When the reaction GeH2(g) + H* → GeH3* (insertion in a surface bond) at a surface Si atom on H/Si(001)-(2×1) (in-plane supercell area 2.36 nm²) is calculated with ωB97M-V//r2SCAN+rVV10 with a CCSD(T) cluster correction (remark: not checked against measurements), the forward reaction barrier from the adsorbed state is 0.34 eV, the ΔETS with reactants at infinite separation as reference is -0.54 eV and the activation energy of the reverse reaction is 1.56 eV.
When silver replacing aluminum (Ag_Al) in CuAu-ordered Ga0.5Al0.5As in P-4m2 (alloy with ordered site occupancies) is calculated with HSE06 hybrid DFT (remark: less sure for a partly filled d or f shell), the (-/0) level relative to the valence band maximum is 0.49 eV, the (-/0) level's depth below the conduction band minimum is 1.36 eV, the (2-/-) level relative to the valence band maximum is 0.84 eV and the (2-/-) level's depth below the conduction band minimum is 1.01 eV.
When Nb on Ti's site at the stacking fault on (001) in TiSi2 in Fddd (with a shift of 1/4[110], axes b < a < c) is calculated with RPBE on r2SCAN geometries (remark: not checked against measurements), the E_seg at the site nearest the fault plane, negative for binding is -0.045 eV.
We ran HSE06 ΔSCF on r2SCAN geometries on Al on Zn's site next to Li on Zn's site in wurtzite ZnO in P63mc (charge 0, atom: Al with 4 O at 1.76 to 1.80 Å, part of the defect) (remark: such values missed their lab check, which had only other elements) and found that its Al 2p core-level binding energy shift relative to substitutional Al on the Zn site in charge state +1 is -0.55 eV.
We ran r2SCAN ΔSCF on HSE06 geometries on an O atom (bonded to 1 Si at 1.60 Å and 1 In at 2.07 Å with an angle of 131°; 5.4 Å from the defect's centre; 0.1 Å into the amorphous InGaZnO4 from the interface) at an O vacancy with added N (charge -1; 0.9 Å into the amorphous InGaZnO4 from the interface) in a stack of all-amorphous SiO2-on-InGaZnO4 stack (remark: atoms' shifts narrowly missed their lab check; one small model of the interface) and found that its ΔEB(O 1s) relative to the same atom in the defect-free system is -0.26 eV.
When the chlorine interstitial (Cl_i) in anatase TiO2 (in the lowest-lying minimum on its diffusion path) is calculated with DFT (PBEsol) (remark: a rival form or path lies close; not checked against measurements), the V_rel (q = +1, EF = VBM) is 12.3 Å³ and the V_rel (q = +1, EF = CBM) is 11.1 Å³.
We ran ωB97M-V//ωB97X-D3(BJ) on the gas-phase dissociation tBuSH → StBu + H (parent molecule: tert-butanethiol) (remark: not checked against measurements) and found that its BDE(0 K) is 3.73 eV.
We ran RPBE on r2SCAN+rVV10 geometries on Mo adatom on porous free-standing graphene lacking one six-atom ring, the 6 dangling-bond edge atoms each capped by one F (remark: the same calculation in r2SCAN+rVV10 missed its lab check; a lower state that displaces an atom of the sheet isn't counted) and found that its binding strength at the deepest site, measured from the isolated atom (positive if bound) is 0.22 eV and its ΔE_min (ref. adatom on pristine sheet) is -0.39 eV.
We ran r2SCAN+rVV10 on single V atom on freestanding 1H-phase MoS2 monolayer with both S atoms removed from each of two neighbouring columns (at the saddle point for penetration through the sheet) and found that its E_def of the sheet is 1.55 eV.
We ran detailed balance with unit sticking on r2SCAN+rVV10//rev-vdW-DF2 on Ni(111) with adsorbed AlH3 (remark: the same calculation in rev-vdW-DF2 missed its lab check on binding energies) and found that its log10(k_des/s⁻¹) at 200 °C is -12.9, its log10(k_des/s⁻¹) at 300 °C is -7.8 and its log10(k_des/s⁻¹) at 400 °C is -4.3.
We ran scalar-relativistic ωB97M-V on an isolated pair of neutral Br and Rh atoms (lowest electronic state found, classical scattering by the repulsive part of the potential, by centre-of-mass energy) (remark: not checked against measurements) and found that its transport cross section at 100 eV is 4.51 Å², its transport cross section at 300 eV is 2.95 Å², its transport cross section at 1000 eV is 1.63 Å² and its transport cross section at 3000 eV is 0.852 Å².
We ran ωB97M-V/SMD//B3LYP-D4 on the first transition state in the aqueous oxidation of the Si-Si bond of SiH2(OH)-Si(SiH3)2GeH3 (a cluster model of SiGe) by H2O2 (3 further explicit waters, etchant at 1 mol/L, multistep oxidation; at this point: Si-O forms and H transfer) and found that its Si–Si(leaving group) Wiberg bond index is 0.89, its IAO net charge q(Si) of the central atom is 0.92 e, its intrinsic atomic orbital (IAO) charge of the departing silicon is -0.19 e and its Wiberg bond index of the forming Si–O bond is 0.33.